Compound & Space group & Functional & Electron effective mass parallel to the layers [m0] & Electron DOS mass m$_{de}$ [m0] & Effective density of states in the conduction band at room temperature [cm^-3] & Separation between the lowest conduction band and the next one of the same spin [eV] & Effective hole mass [m0] & Intralayer hole effective mass [m0] \\
\hline
CuNpI6 & C2/m & r²SCAN+rVV10 & 2.6 & 5.5 & 3.3e+20 & 0.49 & 2.2 & 1.7 \\